With HSE06 hybrid DFT, we obtain for In2GaAl2B3P8 [P222, no. 16] (remark: doubtful: it includes the strain energy of another functional's geometry) an energy of mixing ΔE_mix (reference states: Ga3Al2B3P8 and In3Al2B3P8, both in space group P222) of 11.40 meV per atom.